At the GGA-PBEsol level, InNiY in P-62m shows a lowest optical phonon at the zone centre (negative if imaginary) of 88.01 cm⁻¹.
According to r2SCAN-L, RuSn2 in I4/mcm (-0.8% biaxial strain in the (100) plane) has a density of states within about 0.2 eV of the Fermi level of 0.639 states/eV per atom.
According to GGA-PBEsol, BaMgTl2Cl6 in R-3 has a lowest optical phonon at the zone centre (negative if imaginary) of 39.70 cm⁻¹, a mean electronic relative permittivity of 3.381, a long-wavelength refractive index (mean over directions) of 1.839 and a birefringence (extraordinary less ordinary index) of -0.058.
At the PET-OMAD-S (machine-learned potential) level, IrMgTiZn in F-43m shows a shear modulus (Hill average) of 46.10 GPa, a Young's modulus (Hill average) of 124.9 GPa, an elastic constant C11 of 173.2 GPa, an elastic constant C12 of 127.6 GPa, an elastic constant C44 of 73.57 GPa and a Poisson's ratio (Hill average) of 0.354.